First-principles data

[PBEsol] Bi₈O₈Te₃Se [C2/m]: average distance between Se and its 20 nearest neighbours = 3.610 Å, average distance between Te and its 20 nearest neighbours = 3.617 Å